Compound, Symmetry, Case, Functional, Remark, Result
SnAg2CdTe4, "I-42m, tetragonal", -, PBEsol, -, V/N 33 Å^3/atom
SrBaRbO6I, "R3, rhombohedral", -, MACE-MPA-0 (machine-learned potential), -, ΔE_f -1.8 eV per atom
Al7Zr4B, "P-6m2, hexagonal", -, HSE06, doubtful: the cell and its end members may not have kept one structure, ΔH_mix relative to ZrB2 (P6/mmm) and ZrAl2 (P6/mmm) 162.3 meV atom⁻¹
Sc2HgSe2Te2, "C2, monoclinic", +3% isotropic strain within the (001) plane, HSE06, -, calculated smallest direct gap 2.076 eV
HfSnO4, Cmmm, -, TM, -, V/N 12 Å^3/atom
ZnPtAgSc, "F-43m, cubic", -, PBEsol, -, V/N 16 Å^3/atom
Al3Co2, "I4/mmm, tetragonal", -, HSE06, -, min. optical phonon freq. at Γ (imag. as negative) 169.5 cm-1
L12 InPt3, -, -, SG4, -, min. optical phonon freq. at Γ (imag. as negative) 106.9 cm-1
AgPd, "P-6m2, hexagonal", -, HSE06, -, V/N 16 Å^3/atom
Cu2Sc2Sr3O5Se2, "I4/mmm, tetragonal", -, r2SCAN+D3(BJ), -, harmonic mean of the directional hole effective masses 0.940 m₀
Ni5Hf, "Cmmm, orthorhombic", +3% isotropic strain within the (100) plane, r2SCAN+SOC, "doubtful: the average over energy may be far from the value at the Fermi level itself, and can even change the other way", "near-Fermi-level density of states (DOS, window half-width ≈ 0.2 eV) 1.010 states/eV per atom"
CuK4RbO2Se, "P4/mmm, tetragonal", -, r2SCAN+D4, -, ΔE_f -1.2 eV per atom